DFT results

Calculations on MgCdS2 [P3m1] (-3% uniaxial strain along [1-100], other dimensions held) with BEEF-vdW yield an E_strained − E_unstrained of 6.083 meV/atom and an axial stress under uniaxial loading (tensile positive) of -2.412 GPa.
Calculations on S4TeZn5 [R3m] with r²SCAN yield a hole effective mass mh* harmonically averaged over directions of 0.321 m_e.
Calculations on Pt5Cd [Cmmm] with r²SCAN yield a wavenumber of the lowest-lying optical phonon at the Brillouin zone centre (negative if imaginary) of 89.39 cm^-1.
Calculations on CInNSi [P3m1] with r²SCAN yield a D_calc of 5.567 g cm⁻³, an average nearest-neighbor distance of 1.895 angstrom, an a of 3.255 angstrom, a lattice parameter c of 5.491 angstrom and a ⟨d⟩ from the In site to its 4 NNs of 2.142 angstrom.